[r2SCAN] Ga6MnRu5 (Immm, No. 71): computed bandgap = 0.00 eV
[r2SCAN] Cu3PtY4 (Pmm2, No. 25): computed bandgap = 0.00 eV